DFT results

1. unsupported 6-cation-layer HfO2 (001) slab cleaved from the tetragonal P42/nmc phase, 2 adsorbed HCl per face per 25 Å² surface unit cell, indices based on a 3.6 × 3.6 × 5.2 Å unit cell: LDA on r2SCAN+rVV10 geometries (remark: not checked against measurements; sensitive to the arrangement of H) magnitude of the difference between its faces' vacuum levels 0.00 eV
2. freestanding (100)-oriented antipolar Pbca Hf0.5Zr0.5O2 thin film with a thickness of 6 cation layers, Miller indices referred to a 10.0 × 5.2 × 5.1 Å cell, alternating Hf and Zr planes, 2 O replaced by NH per 27 Å² cell on each surface: r2SCAN on r2SCAN+rVV10 geometries (remark: not checked against measurements; sensitive to the arrangement of H) magnitude of the difference between its faces' vacuum levels 0.00 eV
3. unsupported 6-cation-layer ZrO2 (110) slab cleaved from the tetragonal P42/nmc phase, 1 adsorbed HF per face per 26 Å² surface unit cell, indices based on a 3.6 × 3.6 × 5.2 Å unit cell: r2SCAN on r2SCAN+rVV10 geometries (remark: not checked against measurements; it may have no barrier to the lower form; sensitive to the arrangement of H; only metastable) magnitude of the difference between its faces' vacuum levels 0.01 eV